DFT (PBEsol) run on triclinic As3Fe2P5Si8 (space group P1, #1), P1 order with 53% unlike pairs finished: total energy minus that of the P1 configuration in which 58% of pairs are unlike = -3.553 meV/atom